ReO3-type tungsten trioxide, at 10 gigapascals by MN12-SX => calculated smallest direct gap 3.254 eV [observed: WO3 (P21/c) at ambient pressure: smallest direct gap = 3.5 eV (direct optical gap, photoelectrochemical)]
PtPd₂Zn₆ (C2/m), -1.5% equibiaxial strain in (001) by HISS => calculated band gap 0.00 eV
Ca2TiO4 (I4/mmm) by DD-RSH-CAM => calculated smallest direct gap 5.042 eV
Ag2MnGeS4 (I-4), spins up-up-down by rVV10 => largest spin moment on one atom 4.110 μB, energy relative to the parallel start -17.25 meV per Mn atom